We ran GGA-PBE on Ba2Pt in R-3m and found that its net magnetic moment μ is 0.00 μB/atom.
We ran r2SCAN+rVV10 on PdMgLiSb in F-43m, no. 216 and found that its net magnetic moment μ is 0.00 μB/atom.
When RuThP in I41md, no. 109 is calculated with r²SCAN, the net magnetic moment μ is 0.00 μB/atom.
We ran GGA-PBEsol on Cu4La3Ge4 in Immm, no. 71 and found that its net magnetic moment μ is 0.00 μB/atom.
We ran r²SCAN on Sn2Rh in I4/mcm, no. 140 and found that its net magnetic moment μ is 0.00 μB/atom.
We ran r2SCAN+rVV10 on TiNiAs in F-43m and found that its net magnetic moment μ is 0.00 μB/atom.
We ran r2SCAN+rVV10 on WSeBr in R3m and found that its net magnetic moment μ is 0.00 μB/atom.
When Ir2KB2H in P4/mmm, no. 123 is calculated with r²SCAN, the net magnetic moment μ is 0.00 μB/atom.
When CoReTiSi in F-43m, no. 216 is calculated with r²SCAN, the net magnetic moment μ is 0.00 μB/atom.
When InTe2 in C2/m, no. 12 is calculated with r2SCAN+rVV10, the net magnetic moment μ is 0.00 μB/atom.
When FeMnSr2O6 in P3m1, no. 156 is calculated with r2SCAN+U, the net magnetic moment μ is 0.40 μB/atom.
We ran r²SCAN on PdSr in Cmcm, no. 63 and found that its net magnetic moment μ is 0.00 μB/atom.
We ran r2SCAN+rVV10 on Hg2NBr in P63/mmc and found that its net magnetic moment μ is 0.00 μB/atom.
We ran r2SCAN+rVV10 on LaBS3 in Pna21, no. 33 and found that its net magnetic moment μ is 0.00 μB/atom.
When AgBaP in P63/mmc, no. 194 is calculated with GGA-PBE, the net magnetic moment μ is 0.00 μB/atom.
When Mg(CN)2 in P-43m is calculated with r²SCAN, the net magnetic moment μ is 0.00 μB/atom.
We ran r2SCAN+rVV10 on GaCl (gallium monochloride) in Cmcm, no. 63 and found that its net magnetic moment μ is 0.00 μB/atom.
When β-Li3N in P63/mmc is calculated with r2SCAN+rVV10, the net magnetic moment μ is 0.00 μB/atom.
When GaMgTlS4 in I-4, no. 82 is calculated with r2SCAN+rVV10, the net magnetic moment μ is 0.00 μB/atom.
We ran r²SCAN on Tm2S3 in Pnma (remark: 4f moments left out) and found that its net magnetic moment μ is 0.00 μB/atom.
We ran r²SCAN on Sc2O2Te in P-3m1 and found that its net magnetic moment μ is 0.00 μB/atom.
When BaNiGa in Pnma is calculated with r²SCAN, the net magnetic moment μ is 0.00 μB/atom.
We ran r²SCAN on SnIn2Rh2 in P3m1, no. 156 and found that its net magnetic moment μ is 0.00 μB/atom.
We ran r2SCAN+rVV10 on Sr2SnSe3 in Imm2 and found that its net magnetic moment μ is 0.00 μB/atom.